Computed values

AM05 run on TaNbCo2Al4 (P-4m2) finished: average DOS within approximately ±0.2 eV of the Fermi level = 0.617 states/eV per atom
LDA run on orthorhombic Sc₂Ni₂Zn (No. 71) finished: average DOS within approximately ±0.2 eV of the Fermi level = 0.657 states/eV per atom
GGA-PBEsol run on hexagonal TiFeSb (No. 186) finished: average DOS within approximately ±0.2 eV of the Fermi level = 0.796 states/eV per atom, spin polarization near EF = -59.09 %, maximum spin magnetic moment on a single atom = 0.984 μ_B, magnetocrystalline anisotropy energy (positive for an easy axis) = -0.040 meV per atom, uniaxial magnetocrystalline anisotropy constant Ku (positive for easy axis) = -0.397 MJ/m³, orbital contribution to the magnetic moment of the most magnetic element = 0.034 μ_B
LDA run on trigonal Fe₅Pb (No. 164) finished: average DOS within approximately ±0.2 eV of the Fermi level = 0.764 states/eV per atom, spin polarization near EF = -23.05 %, maximum spin magnetic moment on a single atom = 2.457 μ_B
r²SCAN run on hexagonal Nb₄AlGeC₂ (No. 187) finished: average DOS within approximately ±0.2 eV of the Fermi level = 0.350 states/eV per atom, Hill-averaged shear modulus GH = 103.9 GPa, Hill-averaged Young's modulus = 263.6 GPa, second-order elastic constant C11 = 292.2 GPa, second-order elastic constant C12 = 114.4 GPa, second-order elastic constant C13 = 152.6 GPa
GGA-PBEsol run on monoclinic Ba₃Au₄In₂ (No. 12), under uniaxial strain of -1.6% in the [010] direction finished: average DOS within approximately ±0.2 eV of the Fermi level = 0.655 states/eV per atom, E(ε) − E(0) = 0.630 meV per atom, σ_uniaxial (tensile > 0) = -0.441 GPa
GGA-PBEsol run on tetragonal Ta₄Re (No. 87) finished: average DOS within approximately ±0.2 eV of the Fermi level = 0.793 states/eV per atom
OFR2 run on V2NiAl2B2 (Cmmm) finished: average DOS within approximately ±0.2 eV of the Fermi level = 0.623 states/eV per atom
GGA-PBEsol run on rhombohedral Ir₂Cu₅ (No. 166) finished: average DOS within approximately ±0.2 eV of the Fermi level = 0.542 states/eV per atom
GGA-PBEsol run on cubic CrIr₃ (No. 221), [110]–[001] shear strain: +0.75% finished: average DOS within approximately ±0.2 eV of the Fermi level = 0.707 states/eV per atom, mean carrier speed at the Fermi energy = 5.804 10⁵ m/s, spin polarization near EF = 39.25 %, maximum spin magnetic moment on a single atom = 1.501 μ_B, E(ε) − E(0) = 0.671 meV per atom, shear stress τ = 2.217 GPa
rMS-RPBEl run on orthorhombic BaAgInGa₂ (No. 44) finished: average DOS within approximately ±0.2 eV of the Fermi level = 0.395 states/eV per atom
HISS run on hexagonal BaNi₂Ge (No. 194) finished: average DOS within approximately ±0.2 eV of the Fermi level = 0.593 states/eV per atom
GGA-PBEsol run on rhombohedral MgSn₃S₄ (No. 166), at the lattice parameters of MgPb₃S₄ finished: average DOS within approximately ±0.2 eV of the Fermi level = 0.033 states/eV per atom
HISS+SOC run on tetragonal Ir₅Ni₃ (No. 119), biaxially strained by -2.4% in the (001) plane, cell otherwise fixed finished: average DOS within approximately ±0.2 eV of the Fermi level = 0.794 states/eV per atom
GGA-PBEsol run on monoclinic La₄PbAsTe₂ (No. 10) finished: average DOS within approximately ±0.2 eV of the Fermi level = 0.386 states/eV per atom
HSE run on NbRu5Si4 (P4/mmm) finished: average DOS within approximately ±0.2 eV of the Fermi level = 0.288 states/eV per atom
vdW-DF-cx run on monoclinic Hf₂IrSi₂ (No. 12) finished: average DOS within approximately ±0.2 eV of the Fermi level = 0.467 states/eV per atom
r2SCAN+rVV10 run on tetragonal Ag₈Tl (No. 139) (remark: doubtful: the k-mesh, or the interpolation on it, may be too coarse) finished: average DOS within approximately ±0.2 eV of the Fermi level = 0.257 states/eV per atom
BLYP run on orthorhombic TiPtCoCu (No. 47) finished: average DOS within approximately ±0.2 eV of the Fermi level = 0.247 states/eV per atom, mean carrier speed at the Fermi energy = 3.426 10⁵ m/s
TM run on Cr3Ni (Pm-3n) finished: average DOS within approximately ±0.2 eV of the Fermi level = 1.441 states/eV per atom
vdW-DF-C09 run on tetragonal Sr₂FeIr₄Ge₃ (No. 115) finished: average DOS within approximately ±0.2 eV of the Fermi level = 0.572 states/eV per atom, spin polarization near EF = -33.90 %, maximum spin magnetic moment on a single atom = 2.806 μ_B
r2SCAN+D3(BJ) run on hexagonal TaMoS₄ (No. 187) finished: average DOS within approximately ±0.2 eV of the Fermi level = 0.389 states/eV per atom
r²SCAN run on Cd3In (Pm-3m), +2.4% biaxial strain in the (001) plane finished: average DOS within approximately ±0.2 eV of the Fermi level = 0.341 states/eV per atom, mean carrier speed at the Fermi energy = 14.14 10⁵ m/s, average in-plane normal stress (+ tensile, − compressive) = 1.981 GPa
GGA-PBEsol run on Mg2La2Sb2N (I4/mmm) finished: average DOS within approximately ±0.2 eV of the Fermi level = 0.348 states/eV per atom, Hill-averaged shear modulus GH = 39.92 GPa, Hill-averaged Young's modulus = 99.64 GPa, second-order elastic constant C11 = 114.9 GPa, second-order elastic constant C12 = 60.84 GPa, second-order elastic constant C13 = 24.70 GPa
GGA-PBEsol run on orthorhombic ordered ScTe₀.₇₅Se₀.₂₅ (No. 65), under uniaxial strain of -2.4% in the [100] direction finished: average DOS within approximately ±0.2 eV of the Fermi level = 0.587 states/eV per atom, E(ε) − E(0) = 2.736 meV per atom, σ_uniaxial (tensile > 0) = -1.607 GPa
GGA-PBEsol run on tetragonal SbAlPAs (No. 109) finished: average DOS within approximately ±0.2 eV of the Fermi level = 0.329 states/eV per atom
r2SCAN+rVV10 run on monoclinic Ca₂RuIrO₆ (No. 12) (remark: doubtful: the run may have ended in a false, metastable or unconverged electronic or spin state) finished: average DOS within approximately ±0.2 eV of the Fermi level = 0.457 states/eV per atom, spin polarization near EF = -18.05 %, maximum spin magnetic moment on a single atom = 1.431 μ_B
GGA-PBEsol run on tetragonal Fe₃CoMnNi (No. 99), -0.8% (001) biaxial strain finished: average DOS within approximately ±0.2 eV of the Fermi level = 1.341 states/eV per atom, spin polarization near EF = -26.32 %, maximum spin magnetic moment on a single atom = 2.701 μ_B, E(ε) − E(0) = 0.486 meV per atom, average in-plane normal stress (+ tensile, − compressive) = -0.655 GPa
GGA-PBEsol run on Co4MgIn3 (P4/mmm) finished: average DOS within approximately ±0.2 eV of the Fermi level = 0.576 states/eV per atom, Hill-averaged shear modulus GH = 72.17 GPa, Hill-averaged Young's modulus = 184.6 GPa, second-order elastic constant C11 = 199.0 GPa, second-order elastic constant C12 = 114.7 GPa, second-order elastic constant C13 = 104.8 GPa
TM run on hexagonal TaCu₅ (No. 189), under uniaxial strain of +2% in the [0001] direction finished: average DOS within approximately ±0.2 eV of the Fermi level = 0.408 states/eV per atom
WC run on MgY2Ag (P4/mmm) finished: average DOS within approximately ±0.2 eV of the Fermi level = 1.093 states/eV per atom, mean carrier speed at the Fermi energy = 2.424 10⁵ m/s
GGA-PBEsol run on trigonal NbHf₂Se₂Te₄ (No. 156), at the lattice parameters of NbMo₂Se₂Te₄ finished: average DOS within approximately ±0.2 eV of the Fermi level = 0.825 states/eV per atom